* 3C-silicon carbide, vacancy–H complex (V_C–Hᵢ), 3C polytype, charge 0, spin 1/2, about C2v symmetry, nucleus: C with 4 Si at 1.89 Å, 1.89 Å from the atom with the most spin, mean of 2 alike: r2SCAN on HSE06 geometries (remark: in a test radical the isotropic part was over 25% off the all-electron value) isotropic HFCC for ¹³C 31.1 MHz, ¹³C anisotropic hyperfine parameter b (A∥ = a + 2b) 4.62 MHz
* cubic diamond (carbon), O–vacancy complex (OC–VC), charge -1, spin 3/2, about Cs symmetry, nucleus: C with 4 C at 1.53 to 1.55 Å, 2.35 Å from the atom with the most spin: r2SCAN on HSE06 geometries (remark: the ground state is unsure; in a test radical the isotropic part was over 25% off the all-electron value) isotropic HFCC for ¹³C 13.3 MHz, ¹³C anisotropic hyperfine parameter b (A∥ = a + 2b) 1.26 MHz